Computed values

We ran r²SCAN on an In atom (bonded to 5 O at 2.03 to 2.38 Å) in amorphous mixed oxide of indium, gallium and zinc in the atomic proportions 2:1:1 (pristine, quenched model 1) (remark: such values missed their lab check, which had only other elements; a learned potential made the glass) and found that its ¹¹⁵In C_Q is -232 MHz and its asymmetry η_Q of the quadrupole coupling tensor is 0.28. We ran r²SCAN+rVV10 on Mo(110) slab, initially bare, with F surface coverage of 28.6 atoms per square nanometre (0.84 nm² surface cell) (remark: a rebuilt layer, which a real surface needn't reach) and found that its Bader charge state (average net charge) of newly added F attached to 2 Mo is -0.68 e and its average F–Mo bond length of added F bonded to 2 Mo is 2.053 Å.